DFT results

[r2SCAN+rVV10 with HSE06 band edges] MgCdSe2 (space group P-4m2), Se on Cd's site: (2+/+) level relative to the valence band maximum = 0.29 eV, (2+/+) level's depth below the conduction band minimum = 2.20 eV, (+/0) level relative to the valence band maximum = 0.73 eV, (+/0) level's depth below the conduction band minimum = 1.76 eV, (0/-) level relative to the valence band maximum = 1.97 eV, (0/-) level's depth below the conduction band minimum = 0.52 eV
[DFT (r2SCAN)] SrPdWO6 (space group P312, No. 149), (11-20) slab, top layer O, then O, from the bulk band edges: ionization potential (IP) = 7.02 eV
[hybrid DFT (HSE06)] chalcopyrite CuGaSe2, (110) slab, top layer CuGaSe2, then CuGaSe2, from the bulk band edges: ionization potential (IP) = 5.63 eV
[r2SCAN+U] MgV3O7 (space group Pnma, No. 62), (100) slab, top layer Mg, then 2 O, O and 2 V: occupied surface-state energy relative to the VBM = 0.28 eV, onset of empty surface states below the bulk CB edge = 0.42 eV, directionally averaged tensile surface stress = -1.2 N/m
[r2SCAN+rVV10 with HSE06 band edges] CdZnSe2 (space group I-42d, No. 122), In(Cd), in the growth that favours it most: formation energy E_f of the defect with charge +1 for a Fermi level at the top of the valence band = -1.16 eV, formation energy E_f of the defect with charge 0 for a Fermi level at the top of the valence band = 0.72 eV
[r2SCAN+rVV10 with HSE06 band edges] Pd(NO3)2 (space group P21/c), O vacancy, site 4e at 0.33 0.19 0.96: ZPL (h⁺ capture at q = -1) = 2.87 eV, reorganization energy for hole capture by the q = -1 defect = 0.27 eV, ⟨ħω⟩ (h⁺ capture, initial q = -1) = 78 meV, HR factor S, lower limit (h⁺ capture, charge state -1) = 3.5, classical barrier ΔE_b for non-radiative hole capture in the -1 charge state = 6.23 eV, PL peak position for radiative hole capture by the -1 charge state = 2.60 eV
[DFT (r2SCAN)] rhombohedral YOF (space group R-3m, No. 166), Zn(i) migration, doubly positive: migration barrier in the (0 0 1) plane = 2.62 eV, upper-bound estimate of the three-dimensional migration energy barrier = 3.12 eV
[DFT (r2SCAN)] monoclinic HfO2 (space group P21/c, No. 14), (Zr(Hf)–Li(i)) defect complex: E_bind for (Zr(Hf)-Li(i))^{+} from Zr(Hf)^{0} + Li(i)^{+} (energy cost of separating the pair) = 0.01 eV